1. CoNi3PbGe in P3m1: DFT (PBEsol) crystal density 10.83 g/cm3, average nearest-neighbour interatomic distance 2.394 Å, cell length a 4.005 Å, lattice constant c 5.683 Å, mean distance between the lead site and the 11 closest atoms 2.764 Å